Computed values

We ran LDA on r2SCAN+rVV10 geometries on an orthorhombic (Pca2_1) ZrO<sub>2</sub>(001) ferroelectric capacitor with W(110) electrodes at zero bias (8 cation planes thick, bcc W strained to fit the film, abrupt single-domain model, polarization counted from cubic fluorite, with 1/2 O removed and 1/2 F added for each outermost cation at its top interface, polarized away from the top interface) (remark: not checked against measurements) and found that its shift of the top interface's electron barrier from the stoichiometric interface's is -0.18 eV.
We ran TASK on r2SCAN+rVV10 geometries on the Pt(111)/w-AlN(0001)/Pt(111) capacitor in short circuit (8 cation planes thick, fcc Pt strained to fit the film, abrupt single-domain model, with 1/3 N removed for each outermost cation at its top interface, polarized toward the top interface) (remark: not checked against measurements; an electrode reconstructed; an electrode reconstructed in the reference capacitor) and found that its shift of the top interface's electron barrier from the stoichiometric interface's is -2.44 eV.
When an MFM capacitor at V = 0 (film: Pca21 ZrO<sub>2</sub> (001), both electrodes: TiN (111) with Ti termination) (8 cation planes thick, rock-salt TiN strained to fit the film, abrupt single-domain model, polarization counted from cubic fluorite, with 1/2 H added for each outermost cation at its top interface, polarized away from the top interface) is calculated with r2SCAN+rVV10 (remark: not checked against measurements; a band edge is near the Fermi level in r2SCAN+rVV10, so carriers may spill into the film; electrons in the film probably pin an interface's barrier; a band edge is near the Fermi level in r2SCAN+rVV10, so carriers may spill into the film in the reference capacitor; electrons in the film probably pin an interface's barrier in the reference capacitor), the shift of the top interface's electron barrier from the stoichiometric interface's is -0.12 eV.
When a shorted capacitor of polar (Pca21) Hf0.5Zr0.5O2 (001) between W(110) electrodes (8 cation planes thick, ordered alloy, bcc W strained to fit the film, abrupt single-domain model, polarization counted from cubic fluorite, with Mg in place of all the outermost cations and 1 O removed for each outermost cation at its top interface, polarized toward the top interface) is calculated with PBEsol on r2SCAN+rVV10 geometries (remark: not checked against measurements; the film became distorted at an interface), the shift of the top interface's electron barrier from the stoichiometric interface's is 0.33 eV.